Calculated properties

Crystal  Space group  Case  Method  Remark  Apparent carrier density from the size of the mean Hall coefficient at 295 K [×10²² cm⁻³]  Hall mobility at 295 K per nm of mean free path [cm²/(V s)]
Cu₂Sc  I4/mmm  relaxed using the r2SCAN functional  PBEsol + Boltzmann transport with a constant mean free path  the same calculation in r2SCAN missed its lab check  10.6  0.434
cubic ReO₃  Pm3̄m  relaxed using the r2SCAN functional  r2SCAN + SOC + Boltzmann transport with a constant mean free path  the same calculation in r2SCAN missed its lab check  2.53  1.84
Ni₆MgSi₆  P6/mmm  relaxed using the r2SCAN functional  PBEsol + Boltzmann transport with a constant mean free path  the same calculation in r2SCAN missed its lab check; so anisotropic that a polycrystal's value can lie far from the mean  2.16  2.02
Al₂Ag₃La  P6/mmm  relaxed using the r2SCAN functional  PBEsol + Boltzmann transport with a constant mean free path  the same calculation in r2SCAN missed its lab check  2.96  1.47
Be₅Zr  P6/mmm  relaxed using the r2SCAN functional  HSE06 + Boltzmann transport with a constant mean free path  the same calculation in r2SCAN missed its lab check  0.912  3.51
Lu6Ni2Ga  Immm  r2SCAN structure, axes a < b < c  r2SCAN + Boltzmann transport with a constant mean free path  this method missed its lab check; the bands' parts of the mean Hall coefficient nearly cancel, so unequal scattering could change even its sign  1.91  0.996
GeP₃  R3̄m  relaxed using the r2SCAN functional  LAK + Boltzmann transport with a constant mean free path  the same calculation in r2SCAN missed its lab check  2.81  0.988
TaNi3  Pmmn  r2SCAN structure, axes a < c < b  LAK + Boltzmann transport with a constant mean free path  the same calculation in r2SCAN missed its lab check; so anisotropic that a polycrystal's value can lie far from the mean  5.97  0.757
BaMg4Si3  P4/mmm  r2SCAN structure  HSE06 + Boltzmann transport with a constant mean free path  the same calculation in r2SCAN missed its lab check; its Fermi surface is small, so slight doping could change this greatly  0.0593  6.70
D024 Pd₃Zr  -  relaxed using the r2SCAN functional  r2SCAN + SOC + Boltzmann transport with a constant mean free path  the same calculation in r2SCAN missed its lab check  1.34  1.36
Ni₂Lu Laves phase  -  relaxed using the r2SCAN functional  HSE06 + Boltzmann transport with a constant mean free path  the same calculation in r2SCAN missed its lab check  6.50  0.580
PbGa₅Ba₅  P6̄m2  relaxed using the r2SCAN functional  LAK + Boltzmann transport with a constant mean free path  the same calculation in r2SCAN missed its lab check; may not be converged  0.722  2.32